Formula	System	Method	Remark	Result
amorphous Ga2O3	O atom (bonded to 3 Ga; 2.88 Å from the defect) at an O vacancy holding one H (charge +1; as H on metal; the missing O was bonded to 3 Ga; nearest metals Ga at 2.0 Å, Ga at 2.0 Å, Ga at 2.2 Å, Ga at 3.1 Å and Ga at 3.3 Å)	HSE06 on r²SCAN geometries	such values missed their lab check; a learned potential made the glass	¹⁷O quadrupolar coupling constant C_Q 4.92 MHz
InGaZnO4 quenched into the amorphous state at 3 K ps⁻¹	O atom (bonded to 1 Ga and 2 Zn; 3.75 Å from the defect) at an O vacancy (charge +2; the missing O was bonded to 1 In and 1 Ga; nearest metals In at 2.3 Å, Zn at 2.9 Å, Ga at 3.1 Å, In at 3.2 Å and In at 3.3 Å)	LAK on r²SCAN geometries	such values missed their lab check; a learned potential made the glass; includes a lasting rearrangement of the glass	¹⁷O quadrupolar coupling constant C_Q 5.24 MHz
amorphous In-Ga-Zn-O (In:Ga:Zn = 1:3:2)	O atom (bonded to 1 In, 1 Ga and 1 Zn; 2.96 Å from the defect) at an O vacancy (charge +2; the missing O was bonded to 2 Ga and 1 Zn; nearest metals Ga at 1.9 Å, Zn at 2.6 Å, Ga at 2.6 Å, Ga at 3.3 Å and Zn at 3.4 Å)	DFT (r2SCAN)	such values missed their lab check; a learned potential made the glass	¹⁷O quadrupolar coupling constant C_Q 4.76 MHz; EFG asymmetry parameter η 0.64
amorphous In-Ga-Zn-O (In:Ga:Zn = 10:1:1)	O atom (bonded to 2 In, 1 Ga and 1 Zn; 2.98 Å from the defect) at an O vacancy holding one H (charge +1; as H on metal; the missing O was bonded to 3 In and 1 Ga; nearest metals Ga at 1.9 Å, In at 2.3 Å, In at 2.5 Å, In at 2.8 Å and In at 3.5 Å)	HSE06 on r²SCAN geometries	such values missed their lab check; a learned potential made the glass	¹⁷O quadrupolar coupling constant C_Q 3.35 MHz
non-crystalline In-Ga oxide of metal composition In:Ga = 2:1	O atom (bonded to 4 In; to 3 In and 1 Ga without the defect; 2.64 Å from the defect) at an O vacancy (charge +2; the missing O was bonded to 4 In; nearest metals In at 2.2 Å, In at 2.3 Å, In at 2.3 Å, In at 2.5 Å and In at 3.6 Å)	HSE06 on r²SCAN geometries	such values missed their lab check; a learned potential made the glass	¹⁷O quadrupolar coupling constant C_Q 1.73 MHz
amorphous In-Ga-Zn-O (In:Ga:Zn = 1:3:6)	O atom (bonded to 2 Ga and 2 Zn; 3.87 Å from the defect) at an O vacancy holding one H (charge +1; as H on metal; the missing O was bonded to 1 Ga and 2 Zn; nearest metals Zn at 1.8 Å, Ga at 1.8 Å, Ga at 2.8 Å, Zn at 2.9 Å and Zn at 3.4 Å)	DFT (r2SCAN)	such values missed their lab check; a learned potential made the glass	¹⁷O quadrupolar coupling constant C_Q -2.52 MHz; EFG asymmetry parameter η 0.57
amorphous In-Ga oxide (In:Ga = 1:2)	O atom (bonded to 1 In and 2 Ga; 3.06 Å from the defect) at an O vacancy (charge 0; the missing O was bonded to 2 In and 1 Ga; nearest metals In at 1.6 Å, Ga at 1.8 Å, In at 2.7 Å, Ga at 3.0 Å and Ga at 3.3 Å)	HSE06 on r²SCAN geometries	such values missed their lab check; a learned potential made the glass	¹⁷O quadrupolar coupling constant C_Q 4.67 MHz
amorphous In-Ga-Zn-O (In:Ga:Zn = 1:4:1)	O atom (bonded to 2 In and 2 Ga at 1.91 to 2.31 Å), no defects, quench #4	r²SCAN with semicore states	such values missed their lab check; a learned potential made the glass	¹⁷O quadrupolar coupling constant C_Q -2.19 MHz
amorphous In-Ga-Zn-O (In:Ga:Zn = 2:1:2)	O atom (bonded to 1 In, 1 Ga and 2 Zn; 3.34 Å from the defect) at an O vacancy (charge +2; the missing O was bonded to 2 In and 1 Ga; nearest metals Ga at 2.0 Å, In at 2.2 Å, In at 2.5 Å, Ga at 3.3 Å and Zn at 3.6 Å)	DFT (r2SCAN)	such values missed their lab check; a learned potential made the glass; includes a lasting rearrangement of the glass	¹⁷O quadrupolar coupling constant C_Q 2.51 MHz; EFG asymmetry parameter η 0.73
amorphous In-Ga-Zn-O (In:Ga:Zn = 1:2:1)	O atom (bonded to 1 In, 2 Ga and 1 Zn; to 1 In, 1 Ga and 1 Zn without the defect; 3.33 Å from the defect) at interstitial H (charge -1; as a hydroxyl; nearest metals Ga at 2.3 Å, Ga at 2.3 Å, Zn at 2.8 Å, Zn at 3.0 Å and In at 3.0 Å)	DFT (r2SCAN)	such values missed their lab check; a learned potential made the glass; metals trap two of the electrons, and in HSE06 such forms are almost never as stable as charge +1; includes a lasting rearrangement of the glass	¹⁷O quadrupolar coupling constant C_Q 1.47 MHz; EFG asymmetry parameter η 0.13
non-crystalline Ga-Zn oxide of metal composition Ga:Zn = 1:2	O atom (bonded to 1 Ga and 2 Zn; 3.68 Å from the defect) at an O vacancy (charge 0; the missing O was bonded to 1 Ga and 3 Zn; nearest metals Zn at 1.4 Å, Ga at 1.7 Å, Zn at 2.5 Å, Zn at 2.7 Å and Zn at 2.8 Å)	DFT (r2SCAN)	such values missed their lab check; a learned potential made the glass	¹⁷O quadrupolar coupling constant C_Q 4.65 MHz; EFG asymmetry parameter η 0.36
non-crystalline In-Ga oxide of metal composition In:Ga = 1:1	O atom (bonded to 2 In and 1 Ga; to 4 In without the defect; 3.33 Å from the defect) at interstitial H (charge -1; as a hydroxyl; nearest metals Ga at 2.4 Å, In at 2.5 Å, In at 2.6 Å, Ga at 2.6 Å and Ga at 2.8 Å)	HSE06 on r²SCAN geometries	such values missed their lab check; a learned potential made the glass; it may ionize in a larger cell; metals trap two of the electrons, and in HSE06 such forms are almost never as stable as charge +1; includes a lasting rearrangement of the glass	¹⁷O quadrupolar coupling constant C_Q 6.10 MHz
amorphous In-Ga-Zn-O (In:Ga:Zn = 4:1:1)	O atom (bonded to 3 In; 3.25 Å from the defect) at an O vacancy with one H 3.7 Å away (charge -1; as H on metal; the missing O was bonded to 4 In; the metals nearest to the vacant site are Ga at 1.7 Å, In at 1.7 Å, In at 1.8 Å, In at 3.2 Å and Zn at 3.6 Å)	LAK on r²SCAN geometries	such values missed their lab check; a learned potential made the glass; it may ionize in a larger cell; metals trap two of the electrons, and in HSE06 such forms are almost never as stable as charge +1	¹⁷O quadrupolar coupling constant C_Q 4.62 MHz
amorphous In-Ga-Zn-O (In:Ga:Zn = 2:1:3)	O atom (bonded to 1 In and 3 Zn at 1.92 to 2.13 Å), no defects, quench #3	r²SCAN with semicore states	such values missed their lab check; a learned potential made the glass	¹⁷O quadrupolar coupling constant C_Q -1.65 MHz
amorphous In-Ga-Zn-O (In:Ga:Zn = 5:1:3)	O atom (bonded to 1 Ga and 2 Zn; to 1 In, 1 Ga and 1 Zn without the defect; 2.71 Å from the defect) at interstitial H (charge -1; as a hydroxyl; nearest metals Zn at 2.3 Å, Zn at 2.4 Å, In at 2.5 Å, Zn at 2.7 Å and Ga at 2.8 Å)	LAK on r²SCAN geometries	such values missed their lab check; a learned potential made the glass; the structure isn't a minimum in HSE06; it may ionize in a larger cell; metals trap two of the electrons, and in HSE06 such forms are almost never as stable as charge +1; includes a lasting rearrangement of the glass	¹⁷O quadrupolar coupling constant C_Q 3.68 MHz
non-crystalline Ga-Zn oxide of metal composition Ga:Zn = 1:5	O atom (bonded to 2 Ga and 1 Zn; 3.48 Å from the defect) at interstitial H (charge +1; as a hydroxyl; nearest metals Zn at 2.3 Å, Zn at 2.4 Å, Zn at 2.4 Å, Ga at 2.6 Å and Zn at 3.1 Å)	DFT (r2SCAN)	such values missed their lab check; a learned potential made the glass; includes a lasting rearrangement of the glass	¹⁷O quadrupolar coupling constant C_Q 4.80 MHz; EFG asymmetry parameter η 0.63
non-crystalline Ga-Zn oxide of metal composition Ga:Zn = 2:1	O atom (bonded to 3 Ga; 3.22 Å from the defect) at an O vacancy (charge 0; the missing O was bonded to 2 Ga and 2 Zn; nearest metals Zn at 1.6 Å, Zn at 1.6 Å, Ga at 1.9 Å, Ga at 2.5 Å and Ga at 3.5 Å)	LAK on r²SCAN geometries	such values missed their lab check; a learned potential made the glass	¹⁷O quadrupolar coupling constant C_Q 4.77 MHz
amorphous In-Zn oxide (In:Zn = 5:1)	O atom (bonded to 3 In and 1 Zn; 3.00 Å from the defect) at an O vacancy (charge +2; the missing O was bonded to 1 In and 2 Zn; nearest metals Zn at 2.0 Å, Zn at 2.1 Å, In at 2.3 Å, Zn at 3.2 Å and In at 3.6 Å)	HSE06 on r²SCAN geometries	such values missed their lab check; a learned potential made the glass	¹⁷O quadrupolar coupling constant C_Q 2.58 MHz
amorphous In-Zn oxide (In:Zn = 1:1)	O atom (bonded to 2 In and 2 Zn at 1.89 to 2.58 Å), defect-free, quenched sample 7	LAK on r²SCAN geometries	such values missed their lab check; a learned potential made the glass; the sign means little, as η is near 1	¹⁷O quadrupolar coupling constant C_Q -2.04 MHz
amorphous In-Ga-Zn-O (In:Ga:Zn = 3:2:1)	O atom (bonded to 3 In and 1 Ga at 1.83 to 2.29 Å), no defects, quench #3	LAK on r²SCAN geometries	such values missed their lab check; a learned potential made the glass	¹⁷O quadrupolar coupling constant C_Q -3.35 MHz
amorphous In-Ga-Zn-O (In:Ga:Zn = 2:3:1)	O atom (bonded to 3 In at 2.08 to 2.14 Å), no defects, quench #7	r²SCAN with semicore states	such values missed their lab check; a learned potential made the glass	¹⁷O quadrupolar coupling constant C_Q 4.36 MHz
non-crystalline Ga-Zn oxide of metal composition Ga:Zn = 5:1	O atom (bonded to 2 Ga and 2 Zn; 2.90 Å from the defect) at interstitial H (charge +1; as a hydroxyl; nearest metals Ga at 2.4 Å, Zn at 2.5 Å, Zn at 2.5 Å, Ga at 2.6 Å and Ga at 2.8 Å)	DFT (r2SCAN)	such values missed their lab check; a learned potential made the glass	¹⁷O quadrupolar coupling constant C_Q 3.74 MHz; EFG asymmetry parameter η 0.69
amorphous In-Ga oxide (In:Ga = 1:5)	O atom (bonded to 3 Ga; to 2 Ga without the defect; 3.96 Å from the defect) at an O vacancy holding one H (charge +1; as H on metal; the missing O was bonded to 3 Ga; nearest metals Ga at 1.8 Å, Ga at 2.0 Å, Ga at 2.1 Å, Ga at 3.1 Å and Ga at 3.6 Å)	DFT (r2SCAN)	such values missed their lab check; a learned potential made the glass	¹⁷O quadrupolar coupling constant C_Q 6.17 MHz; EFG asymmetry parameter η 0.36
amorphous In-Zn oxide (In:Zn = 1:2)	O atom (bonded to 2 In and 2 Zn; 2.86 Å from the defect) at an O vacancy holding two H (charge +2; as one H on metal and a hydroxyl; the missing O was bonded to 2 In and 2 Zn; nearest metals Zn at 1.9 Å, In at 2.4 Å, Zn at 2.7 Å, In at 2.7 Å and Zn at 3.1 Å)	LAK on r²SCAN geometries	such values missed their lab check; a learned potential made the glass	¹⁷O quadrupolar coupling constant C_Q 3.09 MHz